Calculated properties

trigonal Al3Cu2 [P-3m1], Ni substituting for Cu (NiCu), 1 of 12 replaced | HSE06 | substitutional energy -1.58 eV